When Mg₃ZnO₄ [Pm-3m, cubic] is calculated with rigid-ion Morse (force field), the mixing energy relative to MgO and ZnO in the Fm-3m structure is 2.530 meV per atom.